{"formula": "titanium orthosilicate(001) surface", "sg": "P2/c", "case": "8.9 Å thin film", "xc": "DFT (PBEsol)", "ionisation energy [eV]": 5.98}
{"formula": "CdZnS2(11-20) surface", "sg": "R3m", "case": "7.9 Å thin film", "xc": "HSE06 hybrid DFT", "ionisation energy [eV]": 6.78}
{"formula": "Li2ScBiS4", "sg": "C2/m", "case": "(010) surface, 5.7 Å film", "xc": "DFT (PBE)", "ionisation energy [eV]": 5.03}
{"formula": "ilmenite-type ZnGeO3", "sg": "R-3", "case": "(11-20) surface, 10.0 Å film", "xc": "vdW-DF", "remark": "doubtful: the cells may differ in a second way, such as a distortion that only some of them made, so their differences needn't come from the stated change", "ionisation energy [eV]": 7.25}
{"formula": "Al2PAs(11-20) surface", "sg": "P3m1", "case": "9.9 Å thin film", "xc": "DFT (PBE)", "ionisation energy [eV]": 5.56}
{"formula": "hafnium titanate(100) surface", "sg": "I-4m2", "case": "3.9 Å thin film", "xc": "PBE+U", "ionisation energy [eV]": 7.11}
{"formula": "rock-salt lead monosulfide(110) surface", "case": "8.5 Å thin film", "measured": "PbS (Fm-3m): ionisation energy = 5 eV (photoemission threshold)", "xc": "DFT (PBE)", "ionisation energy [eV]": 4.66}
{"formula": "Ge5Si", "sg": "Imm2", "case": "(010) surface, 6.0 Å film, hydrogen-capped", "xc": "DFT (PBE)", "ionisation energy [eV]": 4.77}
{"formula": "Sn2Ge2P2IBr", "case": "2D slab", "xc": "r2SCAN meta-GGA", "remark": "doubtful", "ionisation energy [eV]": 5.52}
{"formula": "Ga4AlN5(100) surface", "sg": "I-4", "case": "3.5 Å thin film", "xc": "HSE06@PBE", "ionisation energy [eV]": 5.63}
{"formula": "scheelite-type NaO4I", "sg": "I41/a", "case": "(001) surface, 5.7 Å film", "xc": "r2SCAN meta-GGA", "ionisation energy [eV]": 8.64}
{"formula": "Hg2SSe(11-20) surface", "sg": "P3m1", "case": "4.3 Å thin film", "xc": "HSEsol", "ionisation energy [eV]": 6.10}